First-principles data

C₃Si₂Ti (space group I4̄m2, no. 119) (biaxially strained by +1% in the (001) plane) was studied in PBE, where its V/N equals 11.6 Å^3/atom. N₄W₃Zr (space group Pm3̄m, no. 221) was studied in r2SCAN, where its V/N equals 10.6 Å^3/atom.